First-principles data

[PET-OMAD-S (machine-learned potential)] Au2In3Sn in R3m, neutral In vacancy (site 3 of 3), 24-atom cell, from the pure elements: formation energy = 0.83 eV